{"formula": "Al₂SeS", "sg": "P3̄m1, no. 164", "case": "at the lattice parameters of Ga₂SeS", "xc": "PBE+D3(BJ)", "bulk modulus [GPa]": 35}
{"formula": "CuGeAl₂Te₅", "sg": "P3m1, no. 156", "xc": "LDA", "remark": "doubtful", "density of states within about 0.2 eV of the Fermi level [states/eV per atom]": 0.409}
{"formula": "Mg₂SSe", "sg": "R3m, no. 160", "xc": "PBEsol", "formation energy [eV/atom]": -1.30}
{"formula": "InSbSeTe₂", "case": "two-dimensional structure, both in-plane lattice constants changed by -0.5%", "xc": "PBE", "remark": "doubtful", "electron affinity [eV]": 4.80}
{"formula": "CdAs₂ (cadmium diarsenide)", "sg": "I4₁22, no. 98", "xc": "PET-OMAD-S (machine-learned potential)", "volume [Å³/atom]": 24.8}
{"formula": "Y₃CdAlS₇", "sg": "P6₃, no. 173", "case": "+0.75% (0001) biaxial strain", "xc": "PBEsol", "strain normal to the (0001) plane [%]": -0.729}
{"formula": "HfZrGe2O8", "sg": "I-4m2", "xc": "MACE-MPA-0 (machine-learned potential)", "shear modulus (Hill average) [GPa]": 76.73, "Young's modulus (Hill average) [GPa]": 203.4, "elastic constant C11 [GPa]": 329.7, "elastic constant C12 [GPa]": 75.81, "elastic constant C13 [GPa]": 137.7, "elastic constant C33 [GPa]": 415.1}
{"formula": "Si₃As₄", "sg": "P31c, no. 159", "xc": "WC", "calculated band gap [eV]": 0.22}
{"formula": "Mg₅Zn₂O₇", "sg": "C2/m, no. 12", "case": "+4.5% uniaxial deformation along [010]", "xc": "r2SCAN", "lattice constant a [Å]": 9.350, "lattice constant b [Å]": 4.411, "lattice constant c [Å]": 6.599, "density [g/cm³]": 4.490, "mean distance to the nearest neighbour [Å]": 2.078, "shortest distance from O to its first shell of neighbours [Å]": 2.072}
{"formula": "Y₂ScAlO₆", "sg": "P6̄m2, no. 187", "case": "-0.5% (0001) biaxial strain", "xc": "PBE", "volume [Å³/atom]": 12.8}
{"formula": "B₆P (boron subphosphide)", "sg": "R3̄m, no. 166", "case": "+0.5% uniaxial deformation along [0001]", "xc": "PBE", "volume [Å³/atom]": 8.8}
{"formula": "WSSe", "case": "two-dimensional structure", "xc": "r2SCAN", "lowest optical phonon at the zone centre (negative if imaginary) [cm⁻¹]": 203.1}
{"formula": "Cu₃PS₂Se₂", "sg": "C2, no. 5", "case": "[100]–[010] shear strain: +4.5%", "xc": "HSE06+D4", "calculated band gap [eV]": 1.28}
{"formula": "W₃HfSe₆Te₂", "sg": "Pmm2, no. 25", "xc": "PBE+D3(BJ)", "density of states within about 0.4 eV of the Fermi level [states/eV per atom]": 0.308}
{"formula": "Cs2LiGaI6", "sg": "P4/mmm", "xc": "MACE-MPA-0 (machine-learned potential)", "remark": "without LO-TO splitting", "highest zone-center phonon [cm-1]": 166}
{"formula": "Ga₇PAs₅Sb", "sg": "R3m, no. 160", "xc": "LDA", "volume [Å³/atom]": 22.6}